Calculated properties

Fe3GaN (Cmcm); BLYP; net magnetic moment μ: 1.1 μ_B/atom